Ca2BeN2 (Ibam, No. 72) was studied in DFT (r2SCAN), where its net magnetization equals 0.00 μ_B/atom.
K6Au2HgO2 (Fd-3m) was studied in r2SCAN+rVV10, where its net magnetization equals 0.00 μ_B/atom.
RaGeO3 (P63/mmc, No. 194) was studied in DFT (r2SCAN), where its net magnetization equals 0.00 μ_B/atom.
CrTiN2 (R-3m, No. 166) was studied in DFT (r2SCAN), where its net magnetization equals 0.51 μ_B/atom.
Within DFT (r2SCAN), Ti8Ta3C11 (I4/mmm, No. 139) is found to have a net magnetization of 0.00 μ_B/atom.
SrPtGe2Si2O10 (P-421c) was studied in PBE0, where its net magnetization equals 0.00 μ_B/atom.
Within DFT-PBEsol, Th4TiN5 (Immm, No. 71) is found to have a net magnetization of 0.00 μ_B/atom.
Within DFT (r2SCAN), CaY2Hf3Te3 (I4/mmm) is found to have a net magnetization of 0.00 μ_B/atom.
Sc4Zr2Ti3Al19 (Pmmm, No. 47) was studied in DFT (r2SCAN), where its net magnetization equals 0.00 μ_B/atom.
Within r2SCAN+U, Ni16MoSi7O32 (P-43m, No. 215) is found to have a net magnetization of 0.00 μ_B/atom.
ThMn7Pt24 (Amm2, No. 38) was studied in DFT (r2SCAN) (remark: the magnetic order is undecided), where its net magnetization equals 0.73 μ_B/atom.
Mg16Sb8N23Cl (P1, No. 1) was studied in r2SCANh, where its net magnetization equals 0.00 μ_B/atom.
Within r2SCAN+D4, thorium tritelluride (ThTe3) (Cmcm, No. 63) is found to have a net magnetization of 0.00 μ_B/atom.
Cu9Mg2GaSn4Te16 (P-42m, No. 111) was studied in r2SCAN+rVV10, where its net magnetization equals 0.00 μ_B/atom.
Within DFT (r2SCAN), Fe9Sn5 (P-6m2, No. 187) is found to have a net magnetization of 1.60 μ_B/atom.
Within r2SCAN+rVV10, NaCaYMgCo3Si3 (P4/nmm, No. 129) is found to have a net magnetization of 0.00 μ_B/atom.